Task: estimate the PBEsol on r2SCAN geometries result for a PKA on the Si sublattice of Si (silicon) (Fd-3m) (E_PKA = 27.1 eV, one run, T = 0 K, 144 atoms, CN = 4 (Si), initial velocity along [-0.04 -0.73 1], 35° off the PKA→bonded neighbor vector, impact parameter b = 0.6 Å to Si 3.8 Å ahead) (remark: not checked against measurements).
Answer: potential energy over the perfect crystal's (at the trajectory's highest frame) 19.57 eV

Task: estimate the RPBE on r2SCAN geometries result for a recoiling Si atom in Si3N4 (β-Si3N4 structure, bonded to 4 N, 182-atom cell at 0 K, kicked along [0.23 0.03 -0.26 1], 60° from pointing at a bonded neighbour, on a line that passes 1.2 Å from the N atom 3.4 Å ahead, one trajectory after a recoil of 35.7 eV) (remark: not checked against measurements).
Answer: potential energy over the perfect crystal's (at the trajectory's highest frame) 27.21 eV